First-principles data

We ran r²SCAN on MgNiAl2 (Cmcm, no. 63) and found that its elastic Debye temperature θ_D is 484.9 K. When Ba2SbCl (R-3m, no. 166) is calculated with GGA-PBEsol, the elastic Debye temperature θ_D is 163.6 K. We ran HSE on BaScPdCd (R3m) and found that its elastic Debye temperature θ_D is 163.3 K. We ran GGA-PBEsol on CaMg2H6 (P4/mmm, no. 123) and found that its elastic Debye temperature θ_D is 587.2 K. We ran HSE on RbIn2 (Imma, no. 74) and found that its elastic Debye temperature θ_D is 142.2 K. We ran GGA-PBEsol on Ta2Pb (Cmcm, no. 63) and found that its elastic Debye temperature θ_D is 262.8 K. When Al2SnGeSe3S (Cm) is calculated with PET-MAD-S 1.6 (machine-learned potential), the elastic Debye temperature θ_D is 242.5 K. We ran GGA-PBEsol on La3YSe6 (P3m1, no. 156) and found that its elastic Debye temperature θ_D is 180.1 K. We ran GGA-PBEsol on Ca2TlInBr5Cl (P1, no. 1) and found that its elastic Debye temperature θ_D is 135.9 K. We ran PET-OMAD-S (machine-learned potential) on Pb2Sn2Te3Se (Cm, no. 8) and found that its elastic Debye temperature θ_D is 179.4 K. When Sc6SbAs2Se3 (C2/m) is calculated with GGA-PBEsol, the elastic Debye temperature θ_D is 384.5 K. We ran GGA-PBEsol on Sr4SnTe5 (R-3m, no. 166) and found that its elastic Debye temperature θ_D is 207.3 K.